hexagonal gallium(III) nitride, N-on-Ga antisite defect (N_Ga), net spin 1 μB at charge +3 and 0 μB at charge +2 by HSE (remark: such barriers missed their lab check, and real ones can be far lower) => classical electron-capture energy barrier from the crossing of the configuration-coordinate curves, initial charge +3 2.14 eV, Marcus barrier for conduction-band electron capture by the +3 charge state 1.80 eV, ΔEb for hole capture, q = +2 (classical, from potential energy curves along the configuration coordinate) 0.06 eV, Eb (Marcus), hole capture, q = +2 0.06 eV
reaction Mo(acac)3(g) + 4 chd(g) → Mo(s) + 7/2 cyclo[CH2CH2CH2CH2CHCH](g) + 3 CH3CCC(CH3)O(g) + 3 CO(g), acac: acetylacetonate, chd: 1,3-cyclohexadiene by ωB97M-V with measured sublimation enthalpies (remark: this method missed its lab check) => reaction enthalpy ΔH at T = 298 K 5.25 eV
aqueous cleavage of the Si-H bond of Si-H at a corner of a ten-atom cage cut from silicon and capped with H, as on a (111) face (a cluster model of silicon) by F⁻, 3 further explicit waters, etchant at 1 mol/L, an alternative to the lowest path found, associative path by ωB97M-V/SMD//B3LYP-D4 (remark: this method missed its lab check) => effective activation Gibbs energy at 25 °C (maximum rise above the lowest preceding minimum, reactants included) 153.1 kJ mol⁻¹
wurtzite aluminum nitride (space group P6₃mc), Al-site Zn (Zn_Al), charge -1, no free-carrier scattering, 1e20 defects/cm³ by HSE06 (partly with r2SCAN force constants) + T-matrix and Boltzmann transport (remark: the same calculation in r2SCAN missed its lab check on dopants that give free carriers) => average mass-only phonon-defect scattering rate at 2 THz 0.27 ns⁻¹, average mass-only phonon-defect scattering rate at 3 THz 1.7 ns⁻¹, average mass-only phonon-defect scattering rate at 4 THz 8.1 ns⁻¹, average mass-only phonon-defect scattering rate at 6 THz 120 ns⁻¹, average mass-only phonon-defect scattering rate at 8 THz 58 ns⁻¹, average mass-only phonon-defect scattering rate at 12 THz 50 ns⁻¹
bare Ru(0001), reaction HfCl4 → HfCl3* + Cl* at a full inhibitor layer of isopropanol (bound by iPrOH → C3H7O* + ½ H2; 3.8 per nm²), less one molecule per cell,, 1.57 nm² cell by r2SCAN+rVV10 (remark: not checked against measurements; the inhibitors move aside, over an unknown barrier) => reaction energy from the separated reactants to the adsorbed products -2.36 eV
bare TiN(100) surface, HfCl4 adsorbed on a full inhibitor layer of ethanol (bound by EtOH → C2H5O* + ½ H2; 6.7 per nm²), less one molecule per cell,, 1.78 nm² cell by r2SCAN+rVV10 (remark: not checked against measurements; it binds more strongly between the inhibitors) => molecular ΔE_ads (negative for binding) -0.54 eV
(2×1)-reconstructed Ge(100) surface with each dimer atom capped by a single Cl, etch step (*Ge)2(*GeCl)GeCl + MeOH(g) → (*Ge)2(*GeCl)Ge(OCH3) + HCl(g) (MeOH replacing Cl), 1.28 nm² cell by rev-vdW-DF2//r2SCAN+rVV10 (remark: r2SCAN+rVV10 missed its lab check on barriers; the saddle may be that of another motion) => E_act (adsorbed reactants → TS) 0.69 eV, barrier height relative to the separated reactants 0.32 eV, reverse activation barrier with respect to the adsorbed final state 0.13 eV, overall energy barrier (largest increase from any state to a subsequent one, including desorption) 0.79 eV
interstitial chlorine in amorphous indium gallium oxide (In:Ga = 2:1), Fermi level at the conduction band minimum, against ½Cl2 by r²SCAN (remark: a learned potential made the glass; not checked against measurements) => formation energy spread (1σ) over sites at charge -1 0.26 eV
polar orthorhombic (Pca21) Hf0.5Zr0.5O2 with Ga on 6.25% of the cation sites and compensating vacancies on 1.56% of the O sites, (001) film at -3% biaxial strain, one quasi-random Hf15Zr15Ga2O63 cell, uniform polarization reversal with oxygen crossing the cation planes, through Pbcm by DFT-LDA (remark: the same calculation in r2SCAN+rVV10 missed its lab check; real films switch at far lower fields) => intrinsic switching field from the maximum slope of the energy path, forward 14.2 MV/cm, intrinsic switching field from the maximum slope of the energy path, backward 13.9 MV/cm
alpha-quartz silicon dioxide (space group P3₂21), complex formed by the O self-interstitial and Si-site C (Oᵢ–C_Si), in its lowest form at each charge by r²SCAN (remark: not checked against measurements) => relaxation volume in charge state 0 -5.0 Å³, formation energy sensitivity to equibiaxial tensile strain in the (001) plane for the defect with charge 0, ∂E_form/∂ε 39 meV/%, strain derivative of the defect formation energy for uniaxial stress along [100] (tensile strain positive), charge state 0, minimum over defect orientations -24 meV/%, maximum ∂E_form/∂ε over orientations, uniaxial tension along [100] with lateral relaxation, charge state 0 53 meV/%
surface-hydroxylated α-Al₂O₃(0001) with bridge-bonded OH at an areal density of 15.3 nm⁻², band of the Al-O stretch of OH bonded to two Al (mixed with the motion of the slab's own bonds; one mode per cell) at the reacting site after the step O-H* + SiMe2(NMe2)2 → O-SiMe2(NMe2)* + HNMe2, 1.4 nm² cell by r2SCAN+rVV10 (remark: the product may have lower forms; less sure, as it couples to atoms that were held) => relative contribution of the named vibration to the band 40 %
amorphous Si3N4 with 4.3 NH2 and 4.3 NH per nm², reaction N-H* + SiMe3(NMe2) → N-SiMe3* + HNMe2 (SiMe3(NMe2) = (dimethylamino)trimethylsilane), 1.16 nm² cell by optB88-vdW//r2SCAN+rVV10 (remark: not checked against measurements; its edge-sharing tetrahedra may be unusually reactive; one patch of a glass that a learned potential made; the slab has a lower form) => reaction energy from the separated reactants to the adsorbed products -1.01 eV, ΔEr for non-interacting reactants going to non-interacting products -0.43 eV, desorption energy of the gaseous by-product 0.59 eV
an isolated pair of neutral Al and W atoms, lowest electronic state found, spin-unrestricted by scalar-relativistic r2SCAN => excess of α over β electrons at an interatomic distance of 1.3 Å 3, excess of α over β electrons at an interatomic distance of 1.4 Å 3, excess of α over β electrons at an interatomic distance of 1.5 Å 3, excess of α over β electrons at an interatomic distance of 1.6 Å 3, excess of α over β electrons at an interatomic distance of 1.8 Å 3, excess of α over β electrons at an interatomic distance of 2 Å 5
Ca-substituted wurtzite ZnO (25% cation-site substitution), (0001) film at -3% biaxial strain, one quasi-random Zn36Ca12O48 cell by r²SCAN (remark: the same calculation in r2SCAN+rVV10 missed its lab check) => ε∞ (E ⊥ c) 3.87, εzz^∞ (z ∥ c) 3.98
a shorted capacitor of tetragonal (P4mm) BaTiO3 (001) between Pd(001) electrodes, 17 cation planes thick, ending in TiO2, fcc Pd strained to fit the film, abrupt single-domain model by PBEsol on r2SCAN+rVV10 geometries (remark: not checked against measurements; carriers spilled into the film in r2SCAN+rVV10, so barriers and fields reflect a pinned band edge, not the interface) => out-of-plane electric field in the film (negative when opposite to the polarization) -1.7 MV/cm
bare (1̄11)-oriented monoclinic ZrO₂ surface, ordered monolayer of the thiol C2H6S (R-SH → RS* + H*, R = ethyl, H* on a surface anion) by r2SCAN+rVV10 on rev-vdW-DF2 geometries (remark: not checked against measurements; a small difference, which magnifies errors; at one density or more, protons moved, so the layer isn't quite the equation's product) => reaction energy per additional molecule as coverage goes from 2.25 to 4.51 nm⁻² (negative if favourable) -1.0 eV